First-principles data

Crystal & Symmetry & Method & Remark & Static dielectric constant & expt. \\
\hline
cobalt hydroxychloride & C2/m & r²SCAN+U and HSE06 & - & 5.8 & - \\
LiB$_6$C & Amm2 & DFT-r2SCAN & - & 8.4 & - \\
ZrVO$_4$ & P2/c & r²SCAN+U and HSE06 & - & 24.8 & - \\
Sr$_3$GeO$_5$ & P$\bar{4}$3m & DFT-r2SCAN & - & 10.5 & - \\
strontium zinc oxysulfide & P6$_3$mc & DFT-r2SCAN & - & 10.2 & - \\
potassium hexafluoroarsenate & R$\bar{3}$ & DFT-r2SCAN & - & 5.2 & - \\
potassium pentafluoroantimonate(III) & Cmcm & DFT-r2SCAN & has imaginary modes & 7.5 & - \\
BaSr$_2$S$_3$ & P$\bar{3}$m1 & r²SCAN and r²SCAN+rVV10 & - & 11.0 & - \\
CsAuSe & Cmcm & r²SCAN and r²SCAN+rVV10 & - & 7.2 & - \\
niobium iron antimonide & F$\bar{4}$3m & DFT-r2SCAN & - & 40.9 & - \\
Sr2InF7 & P21/c & DFT-r2SCAN & - & 8.0 & - \\
Ba(OCN)I & Pnma & DFT-r2SCAN & - & 7.5 & - \\
nickel dicyanamide & P4$_2$/mnm & r²SCAN and HSE06 & - & 3.5 & - \\
strontium metaniobate & C2/m & DFT-r2SCAN & - & 14.6 & SrNb2O6 (P21/c): static permittivity 20.1 (ceramic, at 6.5 GHz) \\
Sr2CoNbO6 & Fm-3m & r²SCAN+U & - & 21.7 & - \\
Sb$_6$O$_7$(SO$_4$)$_2$ & Ccc2 & DFT-r2SCAN & - & 23.8 & - \\
C$_{14}$H$_{18}$O$_{12}$S$_2$Zn & P$\bar{1}$ & r²SCAN and r²SCAN+rVV10 & - & 4.4 & - \\
sodium cyanate & R3m & DFT-r2SCAN & - & 4.1 & - \\
Al$_2$Te$_5$ & C2/m & r²SCAN and r²SCAN+rVV10 & - & 24.1 & - \\
Al$_5$As$_3$Se$_3$ & Pmm2 & DFT-r2SCAN & - & 9.1 & - \\
BaFe$_3$(PO$_4$)$_3$ & Imma & r²SCAN+U and HSE06 & - & 9.6 & - \\
lithium magnesium alanate & P2$_1$/c & DFT-r2SCAN & - & 5.9 & - \\
calcium hexaaluminate & P6$_3$mc & DFT-r2SCAN & - & 15.4 & CaAl12O19 (P63/mmc): static permittivity 14.6 (298 K, at 1 MHz) \\
SrRh$_2$(SeO$_3$)$_4$ & P2/m & DFT-r2SCAN & - & 8.4 & - \\